## Cs2BiSbO4 [P1]
MACE-MPA-0+D3(BJ) (machine-learned potential) results
polycrystalline shear wave velocity: 1.448 km/s
θ_D^el: 167.1 K

## silver zinc tin sulfide [I-4]
r2SCAN results
polycrystalline shear wave velocity: 1.891 km/s
θ_D^el: 223.3 K

## Al2AsSb [P-4m2]
WC results
polycrystalline shear wave velocity: 2.885 km/s
θ_D^el: 323.2 K

## W3Re [Immm]
PBEsol results
polycrystalline shear wave velocity: 2.866 km/s
θ_D^el: 382.4 K
measured: W0.75Re0.25 (alloy, A2 (bcc), Im-3m): Debye temperature = 351 K (calorimetric, low-temperature limit)

## ordered In1.5Al0.5O3 [R32], R3 configuration, 38% heteroatomic pairs
MACE-MPA-0 (machine-learned potential) results
polycrystalline shear wave velocity: 3.368 km/s
θ_D^el: 490.1 K

## wurtzite gallium phosphide
PBE results
polycrystalline shear wave velocity: 3.551 km/s
θ_D^el: 425.3 K
measured: GaP (F-43m): transverse speed of sound = 3.75 km/s; GaP (zincblende, F-43m): Debye temperature = 460 K (0 K)

## InAl5P6 [P3m1]
PBEsol results
polycrystalline shear wave velocity: 3.826 km/s
θ_D^el: 458.7 K

## Sr2PdAu3Ge4 [I212121]
PET-OMat-S (machine-learned potential) results
polycrystalline shear wave velocity: 1.583 km/s
θ_D^el: 190.0 K

## InGaAl2O6 [Cm]
PBEsol results
polycrystalline shear wave velocity: 2.921 km/s
θ_D^el: 443.6 K

## ZrS2 [Pca21]
GFN1-xTB (tight binding) results
polycrystalline shear wave velocity: 2.838 km/s
θ_D^el: 345.3 K

## Ta2SiGe [Pmm2]
PBEsol results
polycrystalline shear wave velocity: 2.151 km/s
θ_D^el: 286.0 K

## CdZn2Te3 [C2221]
revPBE+D3 results
polycrystalline shear wave velocity: 1.686 km/s
θ_D^el: 179.7 K

## Mg2HgS2Se [Cm]
LDA results
polycrystalline shear wave velocity: 1.919 km/s
θ_D^el: 224.1 K

## ordered InP0.5As0.5 [R3m]
MACE-MPA-0 (machine-learned potential) results
polycrystalline shear wave velocity: 2.205 km/s
θ_D^el: 242.0 K

## ordered Ge0.125Si0.875 [Pm]
PBEsol results
polycrystalline shear wave velocity: 4.650 km/s
θ_D^el: 562.0 K

## CaCdSSe [Pmm2]
PBE results
polycrystalline shear wave velocity: 1.541 km/s
θ_D^el: 166.1 K

## wurtzite BP [P63mc]
r2SCAN results
polycrystalline shear wave velocity: 7.657 km/s
θ_D^el: 1100 K
measured: BP (F-43m): Debye temperature = 985 K

## R8 Si [R-3]
GFN1-xTB (tight binding) results
polycrystalline shear wave velocity: 4.325 km/s
θ_D^el: 527.5 K
measured: Si (Fd-3m): transverse speed of sound = 5.34 km/s, Debye temperature = 640 K (bulk value)

## ordered CdS0.5Se0.5 [P-4m2]
AM05 results
polycrystalline shear wave velocity: 1.779 km/s
θ_D^el: 200.8 K

## GeZrO4 [Cmmm]
r2SCAN results
polycrystalline shear wave velocity: 4.469 km/s
θ_D^el: 664.2 K

## BiInGa2O6 [R-3], R-3 configuration, 100% heteroatomic pairs
SevenNet-l3i5 (machine-learned potential) results
polycrystalline shear wave velocity: 2.642 km/s
θ_D^el: 382.1 K

## ReO3-type tungsten trioxide
PBE results
polycrystalline shear wave velocity: 4.308 km/s
θ_D^el: 591.1 K
measured: WO3 (phase not stated): Debye temperature = 380 K (1 to 55 K, calorimetric, heat capacity)

## Mg4SSeTe2 [Cm]
PET-OMAD-S (machine-learned potential) results
polycrystalline shear wave velocity: 1.929 km/s
θ_D^el: 211.7 K

## Al3PAs2 [P3m1]
PBE+D3(BJ) results
polycrystalline shear wave velocity: 3.584 km/s
θ_D^el: 424.1 K

## GaBP2 [P3m1]
PBE results
polycrystalline shear wave velocity: 4.620 km/s
θ_D^el: 602.0 K

## hafnium silicon selenide [P4/nmm]
PBEsol results
remark: doubtful
polycrystalline shear wave velocity: 3.111 km/s
θ_D^el: 394.7 K

## AlB2N2P [P3m1]
r2SCAN results
polycrystalline shear wave velocity: 6.624 km/s
θ_D^el: 1035 K

## In2GaP2As [Imm2]
r2SCAN results
polycrystalline shear wave velocity: 2.796 km/s
θ_D^el: 318.2 K

## Ga5P3As2 [R3m]
PBE results
polycrystalline shear wave velocity: 3.234 km/s
θ_D^el: 380.7 K

## MgAg2SiS4 [Pmn21]
PBE results
polycrystalline shear wave velocity: 2.166 km/s
θ_D^el: 258.5 K

## Zn3SeTe2 [Imm2]
PBE results
polycrystalline shear wave velocity: 2.104 km/s
θ_D^el: 231.5 K

## ordered CdSe0.5Te0.5 [P-4m2]
PBE results
polycrystalline shear wave velocity: 1.569 km/s
θ_D^el: 163.0 K